First-principles data

## CoPtSi₄ (R3̄m, No. 166), Al_Co defect, 1/4 substitution
optB88-vdW results
average DOS within approximately ±0.4 eV of the Fermi level: 0.310 states/eV per atom

## ZrTi2N3 (P-3m1)
r2SCAN+rVV10 results
average DOS within approximately ±0.4 eV of the Fermi level: 0.373 states/eV per atom

## InAlNSb (R3m)
GGA-PBE results
average DOS within approximately ±0.4 eV of the Fermi level: 0.230 states/eV per atom

## MoN (P6₃/mmc, No. 194), Ti_Mo defect (site 1 of 2), 1/16 substitution
GGA-PBEsol results
average DOS within approximately ±0.4 eV of the Fermi level: 0.370 states/eV per atom

## MoNbSSe₃ (P3m1, No. 156)
GFN1-xTB (tight binding) results
average DOS within approximately ±0.4 eV of the Fermi level: 0.531 states/eV per atom

## Ag₃Li₃Sn₂ (Pmm2, No. 25), neutral Snᵢ defect, (001) biaxial strain ε = -1% (indexed on the ordered crystal's axes), 32 atoms per cell
r2SCAN meta-GGA results
average DOS within approximately ±0.4 eV of the Fermi level: 0.230 states/eV per atom

## AuCu₃Sn₄ (P2/m, No. 10), neutral Sn_Cu defect (site 1 of 3), 32 atoms per supercell
GGA-PBE results
average DOS within approximately ±0.4 eV of the Fermi level: 0.369 states/eV per atom

## Al₉Cu₂Ni₂Ti₂ (P3m1, No. 156)
r2SCAN meta-GGA results
average DOS within approximately ±0.4 eV of the Fermi level: 0.446 states/eV per atom